r2SCAN meta-GGA gives IrCa₂O₄ in P6̄2m, no. 189 a transmittance of daylight through a film 10 nm thick of 87 %, a plasmonic quality −ε1/ε2 at 633 nm of 0.00, a reflectance at 633 nm of 15 %, a contrast of the reflectance between polarisations at 633 nm of 3 points, a mean ε2 of the transitions between bands from 800 to 2500 nm of 2.0 and a mean absorption of a small sphere in water from 700 to 1350 nm of 2.61 μm² per μm³.
r2SCAN+rVV10 gives Ga4Bi3As in P-43m a transmittance of daylight through a film 10 nm thick of 33 %, a plasmonic quality −ε1/ε2 at 532 nm of 0.00, a reflectance at 532 nm of 40 % and a contrast of the reflectance between polarisations at 532 nm of 0 points.